OFR2 predicts that cubic TiPdNiGa [F-43m] has a DOS within ~0.2 eV of EF of 0.808 states/eV per atom and a mean Fermi speed of 3.091 10⁵ m/s.
HSE06 hybrid DFT predicts that BaAlAu2Zn [I-4m2] (on the lattice of BaMgAu2Zn) has a DOS within ~0.2 eV of EF of 0.395 states/eV per atom.
r2SCAN meta-GGA gives orthorhombic TaMoIr2 [Cmmm] a DOS within ~0.2 eV of EF of 0.701 states/eV per atom, a mean Fermi speed of 5.549 10⁵ m/s, a Drude plasma energy ħω_p averaged over directions of 7.069 eV and a ρ0λ averaged over transport directions of 7.001 10⁻¹⁶ Ω m².
HSE12s gives tetragonal Mo3Cu2 [I4/mmm] a DOS within ~0.2 eV of EF of 0.662 states/eV per atom.
rVV10 predicts that tetragonal MgNiPd2 [P4/mmm] (remark: doubtful) has a DOS within ~0.2 eV of EF of 0.802 states/eV per atom and a mean Fermi speed of 3.107 10⁵ m/s.
TPSS predicts that cubic LaScAl2 [Fm-3m] (on the lattice of LaScZn2) has a DOS within ~0.2 eV of EF of 0.403 states/eV per atom and a mean Fermi speed of 4.308 10⁵ m/s.
DFT (PBEsol) predicts that TiMo2TaSi4 [Pmm2] has a DOS within ~0.2 eV of EF of 0.473 states/eV per atom, a G_VRH of 64.70 GPa, an aggregate Young's modulus Y (VRH) of 174.3 GPa, a νH of 0.347, a longitudinal wave velocity of the polycrystalline aggregate of 6.049 km s⁻¹ and an aggregate shear-wave velocity VS of 2.925 km s⁻¹.
HISS predicts that tetragonal YPt2Zn [P4/mmm] has a DOS within ~0.2 eV of EF of 0.348 states/eV per atom and a mean Fermi speed of 7.659 10⁵ m/s.